Si–H bond of SiH(NH$_2$)$_2$–H, a polysilazane or hydrogen-rich nitride cluster model, cleaved by OH⁻ in water, associative pathway, 3 additional explicit waters, etchant concentration 1 mol/L / ωB97M-V/C-PCM//B3LYP-D4 (remark: this method missed its lab check) / ΔG of the reactant complex vs. separated reactants (25 °C): 41.8 kJ/mol / free energy of TS1 (Si–O formation with H transfer) relative to the isolated reactants at 25 °C: 60.8 kJ/mol / free energy of intermediate 1 (adduct) at 25 °C with respect to the separated reactants: 22.0 kJ/mol / G$_{rel}$(TS2) at 25 °C (Si–H bond rupture, isolated reactants = 0): 49.4 kJ/mol / G(INT2) − G(separated reactants) at 25 °C (bond broken, new group on the center): 16.5 kJ/mol / ΔG(separated reactants → H-transfer TS3) at 25 °C: 21.3 kJ/mol
OH/H$_2$O-terminated GaN(0001) (3:1, one ligand on every top Ga) after HCl adsorption at 7.6 nm⁻², 1.05 nm^2 surface supercell / r2SCAN+rVV10 (remark: a rebuilt layer, which a real surface needn't reach; the polar slab has an unscreened field; the starting surface has a lower form) / final-state mean Bader charge of surface nitrogen bonded to 1 added H: -1.50 e / mean N–Ga back-bond length before modification, for back bonds that stay intact, surface N bonded to 1 of the added H: 1.937 angstrom / average length of the unbroken N–Ga back bonds after surface modification, for surface N atoms with 1 added H attached: 1.940 angstrom
gas-phase adduct of Ti(CH$_3$O)$_2$Br$_2$ with CH$_3$OH preceding protonolysis to Ti(CH$_3$O)$_3$Br and HBr, spin singlet / PW6B95-D3(BJ)//ωB97X-D3(BJ) (remark: not checked against measurements) / enthalpy relative to the separated reactants at 298 K: -49.1 kJ/mol
reaction HN(CH3)2* → N(CH3)2* + H* on Al-terminated γ-TiAl(110) precovered with 8.8 C per nm², cell cross-section 1.37 nm^2 / rev-vdW-DF2 (remark: this method missed its lab check on clean surfaces' barriers; the layer has a lower arrangement that the search missed; the surface itself rearranges; counts from the reactant's rearranged layer; may include a further rebuilding of the surface; the layer is metastable) / ΔE$_{TS}$ relative to the clean surface (gas-phase reference for both): -1.15 eV
additional Sc atom dissolved in a-SiC:H (42% H), total cell charge 0, mean over cells of the lowest-energy site / HSE06 on r2SCAN geometries (remark: not checked against measurements; the glass is a bond-switching model; charge or spin leaves the guest in some cells) / insertion energy relative to an isolated Sc atom: -3.14 eV
reaction of the F⁻ anion with SiF$_3$–OSiH$_3$ (model compound for SiO$_2$) that cleaves the Si–O linkage in water, associative pathway, 2 additional explicit waters, etchant concentration 1 mol/L / ωB97M-V/SMD//B3LYP-D4 (remark: this method missed its lab check) / gas-phase electronic energy term in the Gibbs free energy barrier ΔG‡ at 25 °C: 112.9 kJ/mol / implicit-solvent correction to the activation free energy at 25 °C: -70.8 kJ/mol / ΔZPE‡ at 25 °C: -5.8 kJ/mol / ΔH‡_thermal (25 °C, excl. ZPE): -8.4 kJ/mol / entropy correction (-TΔS) to the Gibbs activation energy at 25 °C: 20.9 kJ/mol
Pt (space group Fm-3m), substitutional V solute on the Pt site at a coherent (111) twin boundary / DFT (r2SCAN) (remark: this method missed its lab check; the reference site may not be converged) / change in fault energy per 1% of sites, estimated for a dilute random solid solution: -2.4 mJ/m²
(0001) GaN capped with Al$_2$O$_3$, N atom (bonded to 3 Ga at 1.87 to 1.90 Å; 2.0 Å from the defect's centre; 4.1 Å into the GaN from the interface at the Ga face (0001) of GaN) at a Ga vacancy (charge +3; 3.4 Å into the GaN from the interface at the Ga face (0001) of GaN) in a stack / r2SCAN ΔSCF on HSE06 geometries (remark: atoms' shifts narrowly missed their lab check; one small model of the interface; the glass has partly ordered; includes a wider rearrangement of the stack; atoms move off their sites) / N 1s core-level shift relative to the same atom in the defect-free structure: -0.68 eV
bare α-Al2O3(1-102), ordered monolayer of the alcohol C8H18O (R-OH → RO* + H*, R = octyl, H* on a surface anion), 4.11 molecules per nm², 1 per cell / BEEF-vdW on rev-vdW-DF2 geometries (remark: not checked against measurements) / monolayer formation energy per molecule from the uncoated substrate and the vapor (negative values favorable): -1.92 eV
indium gallium oxide (amorphous, 2 In per 1 Ga), In atom (bonded to 5 O; 2.29 Å from the defect) at an O vacancy (charge +2; the missing O was bonded to 3 In; nearest metals In at 2.3 Å, In at 2.6 Å, Ga at 2.9 Å, In at 3.3 Å and Ga at 3.4 Å) / DFT (r2SCAN) (remark: not checked against measurements; a learned potential made the glass; without the cell's charged background, about 0.2 eV higher per unit of positive charge; with the core hole its sign may differ) / initial-state In 1s core-level binding energy shift relative to the In average in the defect-free film: 0.26 eV / defect-induced initial-state shift in the In 1s binding energy of the same atom: 0.31 eV
EtOH adsorbed on bare monoclinic ZrO2(001), coverage 0.93 per nm², reacted: split into C2H5O (on Zr) and H (on O), 1 O-H bond opened / rev-vdW-DF2//r2SCAN+rVV10 (remark: the surface is metastable, as it has a lower form; other products may be lower) / E$_{ads}$ for reactive adsorption from the gas phase (negative if exothermic): -2.42 eV
cassiterite (SnO$_2$), W substituting for Sn (W$_{\mathrm{Sn}}$), charge +1, spin 1/2, about D2h symmetry, nucleus: O with 1 W at 1.99 Å and 2 Sn at 2.10 to 2.11 Å, 1.99 Å from the atom with the most spin, mean of 4 alike / hybrid DFT (HSE06) (remark: sensitive to the k-mesh) / isotropic ¹⁷O HFCC: 2.58 MHz / ¹⁷O anisotropic HFCC A$_{aniso}$ (A∥ = A$_{iso}$ + 2A_aniso): -2.94 MHz / oxygen-17 quadrupole coupling constant (QCC): 4.03 MHz / EFG asymmetry (V$_{xx}$ − V$_{yy}$)/V$_{zz}$: 0.23 / Voronoi spin population of the atom: 0.032 electrons / p-orbital spin population in the atom's PAW sphere: -0.007 electrons
sinoite (Si$_2$N$_2$O), Cr substituting for Si (Cr$_{\mathrm{Si}}$), total magnetic moment 2 μB for q = 0 and 3 μB for q = -1 / DD-r2SCAN / ΔQ (0/-1): 2.03 amu^½ Å / ΔR$_{max}$ between charge states 0 and -1: 0.32 angstrom
MgO (space group Fm-3m), B on Mg's site next to F on O's site, charge -1, C1 but nearly Cs symmetry, local vibrational mode: the only one, mainly a stretch of O-B / DFT (r2SCAN) (remark: its lab check passed, but had no case like this) / harmonic vibrational frequency shift on substituting ¹⁰B for the defect's ¹¹B: 25.5 cm^-1 / ¹⁶O → ¹⁸O isotope shift of the harmonic frequency for an O atom 1.42 Å from the defect B atom: -26.6 cm^-1
beta-SiC, Mn substituting for Si (Mn$_{\mathrm{Si}}$), 3C polytype, charge -2, spin 5/2, about Td symmetry, nucleus: Si with 4 C at 1.82 to 1.90 Å, 3.08 Å from the atom with the most spin, mean of 12 alike / r2SCAN on HSE06 geometries (remark: the isotropic part lacks core polarization) / isotropic ²⁹Si hyperfine parameter A$_{iso}$: -5.40 MHz / anisotropic HF interaction constant b for ²⁹Si (defined by A∥ = a + 2b): -0.36 MHz
ZnTe, N substituting for Te (N$_{\mathrm{Te}}$), q = -1, without phonon-carrier scattering / r2SCAN + T-matrix and Boltzmann transport (remark: this method missed its lab check on dopants that give free carriers; the defect's scattering is probably a little low) / lattice thermal conductivity (LTC) with 1 × 10^17 defects/cm^3 at T = 300 K: 18.1 W/m-K / κ$_{ph}$ (T = 300 K, n$_{def}$ = 1 × 10¹⁸ cm⁻³): 18.0 W/m-K / κ$_L$ at 300 K with 1 × 10¹⁹ defects/cm³: 17.0 W/m-K / phonon thermal conductivity at 300 K and a defect density of 1 × 10²⁰ cm⁻³: 12.4 W/m-K / phononic thermal conductivity at 300 K with 1 × 10²¹ defects per cubic centimetre: 5.14 W/m-K
CH$_3$ adsorbed on Al/Cu-terminated η2-CuAl(001) (axes b < c < a) / rev-vdW-DF2 / change in zero-point vibrational energy (ZPVE) upon adsorption: 0.13 eV / total net Bader charge summed over the adsorbate atoms: -0.72 e / change in work function due to adsorption of one adsorbate per 1.23 nm²: 0.15 eV / maximum harmonic vibrational wavenumber of the adsorbate: 2998 cm^-1
Si$_{0.5}$Ge$_{0.5}$(100) with each dimer's Si capped by OH and its Ge by H, in an anti-aligned (alternating-side) pattern along the row, recoil ejection of GeH from the surface, T = 0 K, supercell area 1.22 nm², one trajectory following a 8.597 eV outward normal recoil of the whole GeH species, with its Ge atom 2.14 Å deeper than the topmost atom and 3 Ge–Si bonds to the surface / r2SCAN molecular dynamics / potential energy change at 11.8 fs: 0.98 eV / potential energy change at 23.8 fs: 2.74 eV / potential energy change at 37.3 fs: 4.36 eV / potential energy change at 56.15 fs: 5.29 eV / potential energy change at 81.43 fs: 6.03 eV / potential energy change at 112.32 fs: 6.31 eV
amorphous In-Ga-Zn oxide (In:Ga:Zn = 3:2:1), Ga atom (bonded to 5 O; 3.06 Å from the defect) at interstitial H (charge -1; as H on metal; nearest metals In at 1.8 Å, Ga at 2.5 Å, Zn at 2.7 Å, In at 3.0 Å and Ga at 3.1 Å) / HSE06 on r2SCAN geometries (remark: such values missed their lab check; a learned potential made the glass; usually not the lowest form at this charge) / NQCC C_Q for Ga-71: 26.7 MHz
aqueous conversion of [Pb(HPO4)(H2O)4] (roughly square pyramidal, singlet, ligand bound by 1 phosphoryl O, protonated at phosphoryl O) to [Pb(HPO4)(H2O)2] (trigonal pyramidal, singlet, ligand bound by 1 phosphoryl O, protonated at phosphoryl O), balanced by liquid water; ligand, in any protonation state: phosphate / r2SCAN-D4/SMD//B3LYP-D4 with no outer waters (remark: not checked against measurements) / standard ΔG at 25 °C: -12.2 kJ/mol
*SiFN(CH$_3$)$_2$ → *N(CH$_3$)$_2$ + *SiF on the Si-terminated (110) facet of Mo$_5$Si$_3$ / rev-vdW-DF2 (remark: this method missed its lab check) / activation energy from the adsorbed reactant: 0.98 eV
theta-TaN (space group P-6m2), vacancy-As pair (V$_{\mathrm{N}}$–As$_{\mathrm{N}}$), ground-state configuration along the migration path / DFT (r2SCAN) (remark: a rival form or path lies close; a doubtful electronic state; not checked against measurements) / defect relaxation volume: 13.9 Å3
β-Si$_3$N$_4$(0001) (6.0 OH/nm², 6.0 NH/nm²), Cl atom (bonded to Al; accepting an H bond from O; one of 3 alike) of intact adsorbed AlCl3, θ = 0.67 nm⁻² / r2SCAN on r2SCAN+rVV10 geometries (remark: the surface is metastable, as it has a lower form; a bond of the surface opens) / atoms-in-molecules (AIM) charge on Cl in the ground state: -0.80 e / atoms-in-molecules (AIM) charge on Cl with the core vacancy present and its charge counted: 0.02 e / adsorbate's uptake of Bader electrons in response to core ionisation (overstates the charge transfer): 0.10 / initial-state Cl 2p3/2 CLS range over like atoms (max − min): 0.55 eV
Ge-doped Σ3 (112)[1-10] symmetric tilt grain boundary of fcc Rh, areal solute density 1/0.71 nm⁻² / DFT (r2SCAN) (remark: only its sign was checked against measurements) / ΔW$_{sep}$ per solute atom (Rice-Wang), solute at the most stable site of either fracture surface, negative for embrittlement: -1.01 eV / change in work of separation per unit area (solute at its most stable site on either fracture surface): -0.23 J/m^2
monoclinic HfO$_2$, Lu substituting for Hf (Lu$_{\mathrm{Hf}}$), charge +1, spin 1, about C1 symmetry, nucleus: Hf with 7 O at 2.05 to 2.19 Å, 3.84 Å from the atom with the most spin / r2SCAN on HSE06 geometries (remark: a lower, rearranged state exists; the isotropic part lacks core polarization) / isotropic hyperfine coupling constant of ¹⁷⁷Hf: -10.1 MHz / dipolar ¹⁷⁷Hf hyperfine coupling constant T (A∥ = a$_{iso}$ + 2T): 0.31 MHz
zinc-blende InP (space group F-43m), Ru on In's site, net spin 0 μB at charge +1 and 1 μB at charge 0 / hybrid DFT (HSE06) (remark: such values missed their lab check) / E(q = +1, R$_{eq}$ of q = 0) − E(q = +1, R$_{eq}$ of q = +1): 0.19 eV / electron–phonon coupling strength (Huang–Rhys factor) in charge state +1, from the geometry of charge state 0: 12 / effective harmonic phonon energy of the q = +1 potential energy curve in the +1/0 configuration coordinate diagram: 15 meV / E(q = 0, R$_{eq}$ of q = +1) − E(q = 0, R$_{eq}$ of q = 0): 0.20 eV / electron–phonon coupling strength (Huang–Rhys factor) in charge state 0, from the geometry of charge state +1: 12 / effective harmonic phonon energy of the q = 0 potential energy curve in the +1/0 configuration coordinate diagram: 15 meV
HfN (space group Fm-3m), Sb substituting for N (Sb$_{\mathrm{N}}$), rich limits from the elemental reference phases or the onset of spontaneous vacancy formation, neglecting secondary compound phases / RPBE on r2SCAN geometries (remark: not checked against measurements) / solution energy of Sb under Hf-rich conditions, relative to bulk Sb: 6.70 eV / solution energy of Sb under N-rich conditions, relative to bulk Sb: 7.47 eV
non-crystalline In–Ga–Zn oxide with [In]:[Ga]:[Zn] = 1:1:2, O atom (of a hydroxyl; neighbours In at 2.18 Å (which has 6 O), In at 2.19 Å (6 O); H at 0.970 Å; 0.97 Å from the defect) at interstitial H (charge +1; as a hydroxyl; nearest metals In at 2.7 Å, In at 2.8 Å, Zn at 2.9 Å, Zn at 2.9 Å and Ga at 3.1 Å), convolved with a 1 eV broadening function, energies calibrated on the observed peak of ZnO / LAK with a full core hole on r2SCAN geometries (remark: not checked against measurements; a learned potential made the glass) / absolute height of the 1st of 3 peaks in the oxygen K-edge absorption spectrum: 1.29 Mb / O K-edge absorption cross section at the 2nd of 3 peaks: 0.90 Mb / photoabsorption cross-section σ at the 3rd of 3 O K-edge peaks: 0.47 Mb
AlN, Zn-Hf pair (Zn$_{\mathrm{Al}}$–Hf$_{\mathrm{Al}}$), lowest formation energy configuration for each q / hybrid DFT (HSE06) (remark: not checked against measurements) / min eig(P$_{ij}$), elastic dipole tensor, q = +1, E$_F$ − E$_{VBM}$ = 0 (positive for expansion): 14.7 eV / second-largest principal value of the elastic dipole tensor P$_{ij}$ at q = +1 with the Fermi level at the valence band edge (positive sign for expansion): 16.2 eV / largest elastic dipole eigenvalue at charge +1, Fermi energy at the valence-band maximum (positive if the lattice expands): 16.3 eV
transition state 4 for F⁻-mediated Si-N bond scission in SiF$_3$-NHSi(CH$_3$)$_3$, a cluster model of SiCN, in aqueous solution, 3 further explicit waters, etchant at 1 mol/L, associative path; at this point: Si-N breaks / B3LYP-D4/C-PCM / Si–N_LG distance (LG: leaving group): 3.202 angstrom / magnitude of the imaginary vibrational frequency: 54 cm^-1
non-crystalline In–Ga–Zn oxide with [In]:[Ga]:[Zn] = 5:1:6, O atom (bonded to 2 In and 2 Zn; 3.80 Å from the defect) at interstitial H (charge -1; as a hydroxyl; nearest metals In at 2.6 Å, In at 2.6 Å, In at 2.6 Å, Ga at 2.7 Å and Zn at 2.9 Å) / LAK on r2SCAN geometries (remark: such values missed their lab check; a learned potential made the glass; it may ionize in a larger cell; metals trap two of the electrons, and in HSE06 such forms are almost never as stable as charge +1; includes a lasting rearrangement of the glass) / ¹⁷O quadrupole coupling constant (C_Q): 5.27 MHz
reaction Co(iPr-amd)2* → Co(CH3CH(CH3)NC(CH3)NC(CH3)CH3)(iPr-amd)* + H* on Co/Si-terminated CoSi(100) precovered with 0.6 iPr-amd per nm², 1.56 nm² cell, iPr-amd: N,N'-diisopropylacetamidinate / r2SCAN+rVV10//rev-vdW-DF2 (remark: the same calculation in rev-vdW-DF2 missed its lab check on clean surfaces' barriers; the energy of spin polarization is rev-vdW-DF2's; DFT didn't follow the whole path; the slab's lower magnetic state isn't used; may be off by tenths of an eV, from the treatment of spin; may be bound too weakly, as this method favours another spin) / ΔE$_{TS}$ relative to the clean surface (gas-phase reference for both): 2.25 eV